Calculated properties

Within BEEF-vdW, RbLi2AcBi2 in P-3m1, #164 is found to have a mean electron effective mass of 0.62 electron masses.

Within r2SCAN+D3(BJ), an atomically thin sheet of AcFBrI in R3m, #160 (3-layer-thick film) is found to have a mean electron effective mass of 0.57 electron masses.